First-principles data

Crystal	Symmetry	Theory	Remark	Formation energy [eV per atom]
MoCoNi2Si5	Imm2, no. 44	SCAN	doubtful: it includes the strain energy of another functional's geometry	-0.30
TiVSnS6	R3	r2SCAN meta-GGA	doubtful: it includes the strain energy of another functional's geometry	-0.91
Hf3Pt4	I4/mmm, no. 139	PET-OMAD-S (machine-learned potential)	-	-0.95
Cd2Mg4S3Se3	P3m1, no. 156	GGA-PBEsol	-	-1.07
InAlPBi	P3m1, no. 156	GGA-PBEsol	-	-0.06
Mg2LuTaO6	R3, no. 146	GGA-PBEsol	-	-3.09
Co5Ni3Fe2	Amm2, no. 38	HSE06 hybrid DFT	doubtful: it includes the strain energy of another functional's geometry	-0.03
OsPt4Ni3	I4/mmm	BEEF-vdW	doubtful	0.02
Mg2Cd3S3Te2	R3m, no. 160	r2SCAN meta-GGA	-	-0.93
HfMoNb	P4/nmm, no. 129	RPA@r²SCAN	-	-0.03
TaCu3Al2	P63/mmc, no. 194	AM05	doubtful: it includes the strain energy of another functional's geometry	-0.17
La4RhLi3	Pmm2, no. 25	PET-MAD-S 1.6 (machine-learned potential)	doubtful: it relaxed to a cell whose proportions differ from the given one's by over 8%	-0.13
PdSn5Sb4	I4/mmm	PET-OMat-S (machine-learned potential)	-	-0.01
HfCo2Sn	Pm-3m, no. 221	MS-B86bl	doubtful: it includes the strain energy of another functional's geometry	-0.36
La2Pd4Sn3Si	P-4m2, no. 115	r²SCAN+SOC	-	-0.84
PdAgCuO4	Imma	WC	doubtful: it includes the strain energy of another functional's geometry	-0.43